DFT results

EAM (force field) predicts that MoNi2 [P6/mmm, no. 191] has a wavenumber of the lowest-lying optical phonon at the Brillouin zone centre (negative if imaginary) of -28.12 cm-1.
PET-OMAD-S (machine-learned potential) gives Au2CuIn [I4/mmm, no. 139] a wavenumber of the lowest-lying optical phonon at the Brillouin zone centre (negative if imaginary) of 53.98 cm-1.
DFT (PBEsol) gives Co7Fe [P-6m2, no. 187] a wavenumber of the lowest-lying optical phonon at the Brillouin zone centre (negative if imaginary) of 53.12 cm-1.
SevenNet-l3i5 (machine-learned potential) gives Au2CaZn5 [Immm, no. 71] a wavenumber of the lowest-lying optical phonon at the Brillouin zone centre (negative if imaginary) of 30.61 cm-1.
DFT (PBEsol) gives SrTaIr [P4/nmm] a wavenumber of the lowest-lying optical phonon at the Brillouin zone centre (negative if imaginary) of 78.58 cm-1.
DFT (PBEsol) gives Ag2GeMgS4 [I-4, no. 82] a wavenumber of the lowest-lying optical phonon at the Brillouin zone centre (negative if imaginary) of 30.47 cm-1.
EAM (force field) gives AgCu9 [Pmmm, no. 47] a wavenumber of the lowest-lying optical phonon at the Brillouin zone centre (negative if imaginary) of 44.83 cm-1.
SevenNet-l3i5 (machine-learned potential) gives Cu2GeHgSe2Te2 [Fmm2, no. 42] a wavenumber of the lowest-lying optical phonon at the Brillouin zone centre (negative if imaginary) of 29.25 cm-1.
DFT (PBEsol) gives ordered LiBr0.5I0.5 [Cm, no. 8] a wavenumber of the lowest-lying optical phonon at the Brillouin zone centre (negative if imaginary) of 32.31 cm-1.
DFT (PBEsol) predicts that In3Ir [Cmcm, no. 63] has a wavenumber of the lowest-lying optical phonon at the Brillouin zone centre (negative if imaginary) of 56.97 cm-1.
DFT (PBEsol) predicts that Mg2NbPd3 [P4/mmm, no. 123] has a wavenumber of the lowest-lying optical phonon at the Brillouin zone centre (negative if imaginary) of 83.68 cm-1.
DFT (PBEsol) predicts that LaZnRhGe2 [I-4m2] has a wavenumber of the lowest-lying optical phonon at the Brillouin zone centre (negative if imaginary) of 58.91 cm-1.